DFT-r2SCAN gives a Si vacancy with added 2 H near the interface of Si2N2O on Si(001) (3.5 Å into the Si from interface 1) (remark: one site in one model; a nearby site is lower; a lower state of another sort isn't counted; a broken-symmetry spin state; includes a wider rearrangement of the stack; not checked against measurements) a binding energy (positive if bound) relative to 2 separate atoms of interstitial H 8.4 Å into the Si (Fermi level at the CBM of Si) of 4.93 eV.